Computed values

Within DFT (LDA), a neutral N vacancy (next to 5 Ta) in ordered Ta₀.₅Nb₀.₅N [Pm, no. 6] (cell size N_atoms = 24) is found to have a density of states within about 0.4 eV of the Fermi energy of 0.246 states/eV per atom.